Q: What does DFT-r2SCAN give for spinel Co3Se4 in Fd-3m (temp. 300 K)?
A: The lattice thermal conductivity is 17 W/(m K), the isotopically pure lattice thermal conductivity is 18 W/(m K), the lattice thermal conductivity in 100 nm grains is 8.5 W/(m K), the lattice thermal diffusivity is 7.8 mm²/s, the isochoric heat capacity is 2.15 MJ/(m³ K) and the heat capacity weighted anharmonic linewidth percent of frequency is 0.36.

Task: estimate the r2SCAN+rVV10 result for AlKTe2 in I4/mcm (temp. 600 K).
Answer: lattice thermal conductivity 1.1 W/(m K), isotopically pure lattice thermal conductivity 1.1 W/(m K), lattice thermal conductivity in 100 nm grains 0.94 W/(m K), lattice thermal diffusivity 0.86 mm²/s, isochoric heat capacity 1.29 MJ/(m³ K) and heat capacity weighted anharmonic linewidth percent of frequency 3.9

Task: estimate the DFT-r2SCAN result for MgCu2SiTeSe3 in Cm (temp. 600 K).
Answer: lattice thermal conductivity 1.9 W/(m K), isotopically pure lattice thermal conductivity 2.0 W/(m K), lattice thermal conductivity in 100 nm grains 1.2 W/(m K), lattice thermal diffusivity 1.1 mm²/s, isochoric heat capacity 1.74 MJ/(m³ K) and heat capacity weighted anharmonic linewidth percent of frequency 5.6

Task: estimate the r2SCAN+U result for CrFeZnO4 in Imma (temp. 300 K).
Answer: lattice thermal conductivity 27 W/(m K), isotopically pure lattice thermal conductivity 27 W/(m K), lattice thermal conductivity in 100 nm grains 10 W/(m K), lattice thermal diffusivity 9.0 mm²/s, isochoric heat capacity 2.96 MJ/(m³ K) and heat capacity weighted anharmonic linewidth percent of frequency 1.1